DFT results

With r2SCAN molecular dynamics, we obtain for one impact of a neutral 50 eV Ar atom on bare α-quartz SiO2(0001) with a siloxane-bridged termination (normally incident, aimed 1.66 Å from a top-layer O atom and 1.59 Å from one 0.2 Å deep, substrate temperature 0 K, depths relative to the highest substrate atom, negative above it) (remark: one trajectory, not a mean) an instantaneous penetration depth of the projectile at 549.8 fs of 4.07 Å.
Calculations on one impact of a neutral 25 eV Kr atom on fluorinated m-HfO2(-111) (18.3 F/nm²) (impinging along the normal, aimed 0.1 Å from the highest Hf, with the line 0.54 Å from an F atom 1.8 Å over the top and 0.10 Å from an Hf atom in the top level, surface at 0 K, depths below the host's highest atom (above it negative)) with r2SCAN molecular dynamics (remark: one trajectory, not a mean) yield an instantaneous penetration depth of the projectile at 91.4 fs of -1.80 Å, an instantaneous penetration depth of the projectile at 125.5 fs of -2.32 Å, an instantaneous penetration depth of the projectile at 156.8 fs of -2.93 Å, an instantaneous penetration depth of the projectile at 210.2 fs of -4.07 Å and an instantaneous penetration depth of the projectile at 237.2 fs of -4.64 Å.